DFT results

A C–C defect pair (CSi–CSi) in β-Si3N4 (charge +1, spin 1/2, about Cs symmetry, nucleus: N with 1 C at 1.53 Å and 2 Si at 1.76 to 1.77 Å, 2.41 Å from the atom with the most spin, mean of 2 alike) was studied in HSE (remark: the sign means little, as η is near 1), where its e²Qq/h (¹⁴N) equals -4.06 MHz and its η_Q equals 0.98.